Simulation summary

Li2Sr6SbAsO12 in R-3, No. 148 (-1.6% biaxial strain in the (11-20) plane) was studied in r2SCAN+SOC, where its theoretical band gap equals 3.95 eV.